First-principles data

When Mn3Fe4 [R-3m] is calculated with PET-OMat-S (machine-learned potential), the bulk modulus K is 200 GPa.
When CoNiGeSi [P2<sub>1</sub>/m, #11] is calculated with PET-OMat-S (machine-learned potential), the bulk modulus K is 161 GPa.
When AuCuSn<sub>8</sub> [C222, #21] is calculated with PET-MAD-S 1.6 (machine-learned potential), the bulk modulus K is 54 GPa.
When Ga5PAs4 [R3m] is calculated with PET-OMat-S (machine-learned potential), the bulk modulus K is 63 GPa.
When zincblende SiGe [F-43m, #216] is calculated with LDA, the bulk modulus K is 86 GPa.
When NaLiCu2Se2 [P4mm] is calculated with PBE, the bulk modulus K is 30 GPa.
We ran PET-OMat-S (machine-learned potential) on Co<sub>8</sub>Si<sub>2</sub>VGe [Pm, #6] and found that its bulk modulus K is 208 GPa.
We ran SevenNet-0 (machine-learned potential) on Hf<sub>3</sub>Zr<sub>2</sub>N<sub>5</sub> [C2/m, #12] and found that its bulk modulus K is 273 GPa.
When Mg<sub>4</sub>CoNi [C222, #21] is calculated with EAM (force field) (remark: doubtful: it relaxed to a cell whose proportions differ from the given one's by over 8%), the bulk modulus K is 62 GPa.
We ran rigid-ion Morse (force field) on TiSn2Si3O12 [P2] and found that its bulk modulus K is 13 GPa.
When PdNi<sub>5</sub> [P2/m, #10] is calculated with MEAM (force field), the bulk modulus K is 187 GPa.
When ScAl<sub>3</sub>O<sub>6</sub> [R3, #146] is calculated with SevenNet-l3i5 (machine-learned potential), the bulk modulus K is 209 GPa.
We ran MACE-MPA-0 (machine-learned potential) on TaZrNb2W2 [Pmma] and found that its bulk modulus K is 185 GPa.
We ran PBEsol on Cd<sub>3</sub>HgTe<sub>4</sub> [P-43m, #215] and found that its bulk modulus K is 42 GPa.
We ran SevenNet-0+D3(BJ) (machine-learned potential) on Bi<sub>4</sub>Sb<sub>4</sub>S<sub>6</sub>Te<sub>5</sub>Se [Pm, #6] and found that its bulk modulus K is 42 GPa.
When SnGe<sub>2</sub>SeTe<sub>2</sub> [Cm, #8] is calculated with MACE-MPA-0 (machine-learned potential), the bulk modulus K is 26 GPa.
When Cd<sub>4</sub>S<sub>3</sub>O [Pm-3m, #221] is calculated with r2SCAN, the bulk modulus K is 91 GPa.
In the lab, GaN (wurtzite, P63mc) shows a bulk modulus of 195 GPa. We ran GFN1-xTB (tight binding) on zincblende GaN and found that its bulk modulus K is 98 GPa.
When NbWO4 [Cmmm] is calculated with PET-OMAD-S (machine-learned potential), the bulk modulus K is 263 GPa.
When Bi<sub>2</sub>Sb<sub>2</sub>Se<sub>3</sub>TeS<sub>2</sub> [Cm, #8] is calculated with SevenNet-l3i5+D3(BJ) (machine-learned potential), the bulk modulus K is 31 GPa.
We ran PBEsol on ScInGa2O6 [R3] and found that its bulk modulus K is 181 GPa.
We ran PET-OMat-S (machine-learned potential) on AlIn<sub>3</sub>P<sub>2</sub>As<sub>2</sub> [Pm, #6] and found that its bulk modulus K is 57 GPa.
When CdHg<sub>3</sub>S<sub>4</sub> [P-43m, #215] is calculated with Stillinger-Weber (force field), the bulk modulus K is 67 GPa.
When Pt<sub>4</sub>InSb [C2/m, #12] is calculated with PET-OMAD-S (machine-learned potential), the bulk modulus K is 155 GPa.